| Formula | Symmetry | Functional | Remark | Formation energy [eV per atom] |
|---|---|---|---|---|
| tetragonal Hf-Ti-Nb-Pd compound HfTiNbPd | P4mm, tetragonal | HSE06 | doubtful: it includes the strain energy of another functional's geometry | -0.3 |